According to DFT (LDA), monoclinic tantalum niobium nitride (Ta₂Nb₃N₅) (space group C2/m, no. 12) (at 8 GPa) has an average DOS within approximately ±0.2 eV of the Fermi level of 0.388 states/eV per atom.
According to DFT-PBEsol, rhombohedral CHfNV (space group R3m, no. 160) has an average DOS within approximately ±0.2 eV of the Fermi level of 0.438 states/eV per atom and an average v_F of 4.105 10⁵ m/s.
At the DFT-PBEsol level, monoclinic Ag-Ni-Sn compound Ag₅NiSn₂ (space group Pm, no. 6) (+0.5% biaxial strain in the (100) plane) shows an average DOS within approximately ±0.2 eV of the Fermi level of 0.381 states/eV per atom, an E(ε) − E(0) of 0.325 meV per atom and a mean in-plane stress (negative in compression) of 0.624 GPa.
At the DFT (r2SCAN) level, a 2D slab of PTe₂Ti₂ shows an average DOS within approximately ±0.2 eV of the Fermi level of 0.397 states/eV per atom.
According to DFT-PBE, tetragonal barium zirconium tantalum oxide (Ba₂ZrTaO₆) (space group P4/mmm, no. 123) (+2% uniaxial strain along [100], other dimensions held) has an average DOS within approximately ±0.2 eV of the Fermi level of 0.205 states/eV per atom, an E(ε) − E(0) of 4.826 meV per atom and a uniaxial stress (tension positive) of 5.475 GPa.
At the r2SCAN+D3(BJ) level, orthorhombic AsBiCu₅P₂Zn (space group Amm2, no. 38) shows an average DOS within approximately ±0.2 eV of the Fermi level of 0.390 states/eV per atom.
According to DFT (r2SCAN), tetragonal Nb-Ni-Al compound NbNiAl₂ (space group I4̄m2, no. 119) (-1.5% biaxial strain in the (001) plane) has an average DOS within approximately ±0.2 eV of the Fermi level of 0.808 states/eV per atom, an E(ε) − E(0) of 4.667 meV per atom and a mean in-plane stress (negative in compression) of -3.379 GPa.
According to DFT (LDA), tetragonal rubidium manganese telluride (RbMnTe₂) (space group I4̄m2, no. 119) (+1.5% biaxial strain in the (001) plane) has an average DOS within approximately ±0.2 eV of the Fermi level of 0.434 states/eV per atom, an average v_F of 3.804 10⁵ m/s, a spin polarization near E_F of 92.89 %, a maximum local spin moment of 3.915 μ_B and a mean in-plane stress (negative in compression) of 0.186 GPa.
At the DFT (LDA) level, rhombohedral calcium nitride (Ca₂N) (space group R3̄m, no. 166) (at 1.5 GPa) shows an average DOS within approximately ±0.2 eV of the Fermi level of 0.316 states/eV per atom and an average v_F of 4.392 10⁵ m/s.
At the DFT-PBE level, a 2D slab of titanium vanadium oxide (TiVO₄) (-1.5% uniaxial strain in its plane, at right angles to a shortest lattice vector) shows an average DOS within approximately ±0.2 eV of the Fermi level of 0.637 states/eV per atom, a spin polarization near E_F of 100 %, a maximum local spin moment of 0.959 μ_B, an E(ε) − E(0) of 2.608 meV per atom and a uniaxial stress (tension positive) of -1.866 N/m.
According to optB88-vdW, FeNi3B4 (space group Pm) has an average DOS within approximately ±0.2 eV of the Fermi level of 0.419 states/eV per atom, a spin polarization near E_F of -6.51 % and a maximum local spin moment of 0.554 μ_B.
At the DFT (LDA) level, TiIrO4 (space group I-4m2) (+2% uniaxial strain along [110], other dimensions held) shows an average DOS within approximately ±0.2 eV of the Fermi level of 0.655 states/eV per atom.
According to r2SCAN+rVV10, rhombohedral C₂Ge₃ (space group R3m, no. 160) has an average DOS within approximately ±0.2 eV of the Fermi level of 0.168 states/eV per atom.
According to BLYP, orthorhombic tantalum niobium molybdenum carbide (Ta₂Nb₂MoC₅) (space group Imm2, no. 44) has an average DOS within approximately ±0.2 eV of the Fermi level of 0.439 states/eV per atom.
According to DFT (LDA), half-Heusler ErNiBi (space group F-43m) has an average DOS within approximately ±0.2 eV of the Fermi level of 5.771 states/eV per atom, an average v_F of 0.320 10⁵ m/s, a spin polarization near E_F of -96.86 % and a maximum local spin moment of 2.660 μ_B.
At the DFT-PBE level, hexagonal tungsten molybdenum nitride (W₂MoN₃) (space group P6̄m2, no. 187) (-3% uniaxial strain along [1-100]) shows an average DOS within approximately ±0.2 eV of the Fermi level of 0.531 states/eV per atom, an E(ε) − E(0) of 16.05 meV per atom and a uniaxial stress (tension positive) of -17.32 GPa.
At the DFT-PBE level, NiAs-type CrSb (+1% uniaxial strain along [11-20]) shows an average DOS within approximately ±0.2 eV of the Fermi level of 0.552 states/eV per atom, an average v_F of 4.666 10⁵ m/s, a spin polarization near E_F of 34.04 %, a maximum local spin moment of 2.861 μ_B, an E(ε) − E(0) of 0.591 meV per atom and a uniaxial stress (tension positive) of 0.907 GPa. Experimentally, unstrained CrSb (hexagonal, P63/mmc) has an ordered moment of 2.7 μB (for Cr, neutron diffraction).
According to DFT-PBE, orthorhombic Ni-Au-Cd compound Ni₃Au₂Cd₃ (space group Pmmm, no. 47) (+3.38% shear strain between [100] and [001]) has an average DOS within approximately ±0.2 eV of the Fermi level of 0.424 states/eV per atom, an E(ε) − E(0) of 3.646 meV per atom and a shearing stress of 2.131 GPa.
At the DFT-PBE level, monoclinic Pd-Ag-Cu-Sn compound PdAg₃Cu₂Sn₂ (space group Pm, no. 6) (-0.5% biaxial strain in the (100) plane) shows an average DOS within approximately ±0.2 eV of the Fermi level of 0.298 states/eV per atom.
At the WC level, trigonal PtSe₂Te₂Ti (space group P3̄m1, no. 164) (at 4 GPa) shows an average DOS within approximately ±0.2 eV of the Fermi level of 0.593 states/eV per atom, a spin polarization near E_F of 31.26 % and a maximum local spin moment of 0.238 μ_B.
At the DFT-PBEsol level, a 2D slab of ClOV (-2.4% biaxial strain in its plane) shows an average DOS within approximately ±0.2 eV of the Fermi level of 0.974 states/eV per atom, a spin polarization near E_F of 100 %, a maximum local spin moment of 1.853 μ_B, an E(ε) − E(0) of 11.25 meV per atom and a mean in-plane stress (σ_xx + σ_yy)/2 (negative in compression) of -2.496 N/m.
According to DFT (LDA), Ge2Al2Te5 (space group P-3m1) (remark: doubtful) has an average DOS within approximately ±0.2 eV of the Fermi level of 0.135 states/eV per atom.
According to DFT (LDA), cubic gadolinium rhodium boride (GdRh₃B) (space group Pm3̄m, no. 221) (+4.5% shear strain between [110] and [001]) has an average DOS within approximately ±0.2 eV of the Fermi level of 0.668 states/eV per atom, a spin polarization near E_F of -0.18 % and a maximum local spin moment of 7.082 μ_B.
According to DFT-PBE, orthorhombic Ti-Nb compound Ti₃Nb (space group Imm2, no. 44) (-3% biaxial strain in the (100) plane, other dimensions held) has an average DOS within approximately ±0.2 eV of the Fermi level of 1.209 states/eV per atom, an average v_F of 2.876 10⁵ m/s, an E(ε) − E(0) of 34.06 meV per atom and a mean in-plane stress (negative in compression) of -10.20 GPa.